Simulation summary

Ti9GeS16 (P-3m1) by r2SCAN meta-GGA => bulk modulus 58 GPa
Pd2La2O5 (P4_2/m) by r2SCAN meta-GGA => bulk modulus 144 GPa
Si39C41 (I-4) by r2SCAN meta-GGA => bulk modulus 230 GPa
In3Pt6Ca13Ba2 (C2/m) by r2SCAN meta-GGA => bulk modulus 39 GPa
Co2Ni2BaO8 (P2/m) by r2SCAN+U+rVV10 => bulk modulus 97 GPa
W2NiPt3 (Pma2) by r2SCAN meta-GGA => bulk modulus 304 GPa
Sc2Sr2O5 (Ima2) by r2SCAN meta-GGA => bulk modulus 115 GPa
NiB48As8 (Cm) by r2SCAN meta-GGA => bulk modulus 193 GPa